Computed values

Pd₄CaP₂ (P4₂/mnm, no. 136), lanthanum substituting for calcium, with 25% lanthanum / HISS / electronic density of states near the Fermi level (within about 0.4 eV): 0.303 states/eV per atom